First-principles data

At the HSE06+D3(BJ) level, a neutral S vacancy in HfZrTaS6 in P312 (27-atom cell) shows a density of states within about 0.4 eV of the Fermi energy of 0.310 states/eV per atom.
At the HSE06 level, the (010) face of Cs-Rb-Tl-Bi compound CsRbTlBi in Imm2 (film 15.7 angstroms in thickness) shows an IP of 2.30 eV.
At the BLYP level, the strontium iridium ruthenium oxide Sr4IrRuO8 in Cmmm shows a magnetic moment per atom of 0.17 Bohr magnetons per atom.
At the r2SCAN+D3(BJ) level, the lanthanum yttrium silicide LaYSi2 in Amm2 shows a formation energy from the elements of -0.84 eV per atom.